Crystal; Functional; Remark; Static relative permittivity ε_r
Ti13.9Ge12.8La8O65.3 glass; DFT (r2SCAN); a learned potential made the glass; 19.0